First-principles data

HSE06-D3(BJ)//r2SCAN+rVV10 run on α-quartz SiO2(0001) with 9.7 geminal silanols per nm², etch step (*O)2Si(OH)2 + HF(g) + H2O(g) → (*O)SiF(OH)2 + *OH + H2O(g) (HF breaking the Si-O back bond, with H2O as the proton's relay), 1.44 nm² cell (remark: not checked against measurements) finished: initial-state coadsorption energy E_coads for both molecules (negative values indicate binding) = -1.01 eV, reaction energy at infinite separation of both reactants and products = 0.59 eV, reaction energy from the separated reactants to the separated products, at the best site found = -0.14 eV, reaction energy from the separated reactants to the adsorbed products, before desorption = -0.02 eV
RPBE//r2SCAN+rVV10 run on Si(100)-(2×1), with one H on each dimer atom, etch step (*Si)2(*SiH)SiF + HF(g) + NH3(g) → (*Si)2SiF2 + *SiH2 + NH3(g) (HF breaking the Si-Si dimer bond, with NH3 as the proton's relay), 1.18 nm² cell (remark: not checked against measurements) finished: initial-state coadsorption energy E_coads for both molecules (negative values indicate binding) = -0.42 eV, reaction energy at infinite separation of both reactants and products = -0.97 eV, reaction energy from the separated reactants to the adsorbed products, before desorption = -0.85 eV, energy change on desorption of the gaseous product = -0.12 eV